Computed values

At the r²SCAN level, In<sub>5</sub>P<sub>2</sub>As<sub>2</sub>Sb (Cm) (-0.8% strain applied along the [100] axis) shows a lowest ω<sub>opt</sub>(Γ) (< 0 if imaginary) of 41.93 1/cm.

At the vdW-DF3-opt2 level, CaHOF (R3m) shows a lowest ω<sub>opt</sub>(Γ) (< 0 if imaginary) of 237.5 1/cm.

At the PBEsol level, Cd<sub>5</sub>S<sub>2</sub>Te<sub>3</sub> (I-4m2) shows a lowest ω<sub>opt</sub>(Γ) (< 0 if imaginary) of 28.73 1/cm.

At the PBEsol level, TlCuHfSe<sub>3</sub> (Cmcm) shows a lowest ω<sub>opt</sub>(Γ) (< 0 if imaginary) of 29.09 1/cm, an average lattice thermal conductivity at 300 K of 0.945 W/m·K and a lattice thermal conductivity (κ<sub>xx</sub> + κ<sub>yy</sub> + κ<sub>zz</sub>)/3 at 300 K with one isotope per element of 0.952 W/m·K.